Computed values

orthorhombic La₂MgZn₅ (Cmcm) | r2SCAN meta-GGA | cell volume per atom: 21.8 A^3/atom
orthorhombic La₂IrIn (Cmcm) | r2SCAN meta-GGA | number of electrons in occupied 5s states per In atom: 1.3 | occupied In 5s band center relative to the Fermi level: -5.27 eV | number of electrons in occupied 5p states per In atom: 2.0 | occupied In 5p band center relative to the Fermi level: -1.61 eV
tetragonal TaNbS (P4/nmm) | r2SCAN meta-GGA | unscreened plasma energy of the conduction electrons: 3.33 eV | smallest eigenvalue of the unscreened plasma frequency tensor: 2.19 eV | energy of the lowest-lying plasmon: 22.14 eV | plasmonic quality factor −ε1/ε2 at 633 nm: 0.18 | αs (opaque sample): 41 % | luminous transmittance of a 10 nm thick film: 28 %
monoclinic Cs₃CrCl₇ (P2₁/c) | HSE06 hybrid DFT | calculated VBM–CBM gap: 0.81 eV
BiCu3Se4 (Pmn21) | r2SCAN meta-GGA | elastic constant C11: 85.5 GPa | elastic constant C12: 52.7 GPa | elastic constant C13: 50.5 GPa | elastic constant C22: 81.9 GPa | elastic constant C23: 49.1 GPa | elastic constant C33: 99.0 GPa
NaAtBr2 (R-3m) | r2SCAN+rVV10 | hole effective mass mh* in the (001) plane: 1.4 m₀ | c-axis hole effective mass: 4.5 m₀
triclinic C₁₀H₇CuN₇O (P1̄) | HSE06 hybrid DFT | calculated VBM–CBM gap: 3.80 eV
orthorhombic NaMg₂InF₈ (Cmmm) | r2SCAN meta-GGA | avg. Bader charge (Na): 0.90 e | avg. Bader charge (Mg): 1.80 e | avg. Bader charge (In): 2.21 e | avg. Bader charge (F): -0.84 e
monoclinic K₄ScNp₃O₁₂ (C2/m) | r2SCAN+U | total magnetic moment per atom: 0.10 μ_B/atom
monoclinic NaAgS₅ (P2/c) | r2SCAN+rVV10 | electric field gradient (EFG) Vzz at sodium nuclei: 1.11 ×10²¹ V/m² | quadrupole asymmetry parameter for sodium: 0.19 | magnitude of the Na quadrupole coupling constant: 2.78 MHz | highest-frequency Na NQR line: 1.40 MHz | electric field gradient (EFG) Vzz at silver nuclei: -19.7 ×10²¹ V/m² | quadrupole asymmetry parameter for silver: 0.47
Sc6GeTe2 (Pnma) | r2SCAN meta-GGA | minimum Sc–Ge interatomic distance: 2.75 Å | minimum Sc–Te interatomic distance: 2.87 Å
rhombohedral NiSc₇Br₁₂ (R3̄) | r2SCAN+rVV10 shifted to the HSE06 gap | n∞: 2.67 | electronic dielectric constant: 7.12 | RI at 589 nm: 2.50 | Δn (long-wavelength limit): 0.234 | birefringence at a wavelength of 589 nm: 0.818 | energy at which direct absorption first reaches 1 per micrometre: 1.09 eV
orthorhombic Y₃AsO₇ (Cmcm) | HSE06 hybrid DFT | calculated Eg^dir: 4.84 eV | bandgap calculated with spin–orbit coupling (SOC): 4.61 eV
monoclinic SrCaAt₄ (P2/m) | r2SCAN+rVV10 | electron effective mass along b: 0.25 m₀ | electron effective mass at 16° from the c axis: 0.33 m₀ | effective mass of electrons at an angle of 16° to the normal of the (100) plane: 0.42 m₀
tetragonal MnAuZn₂ (I4/mmm) | r2SCAN meta-GGA | DOS at EF: 0.28 per eV per atom
tetragonal Mg₅Ag₄Au (P4/mmm) | r2SCAN meta-GGA | L*: 91 | a* (CIELAB colour): -2 | colour coordinate b*: -3 | CIELAB chroma: 4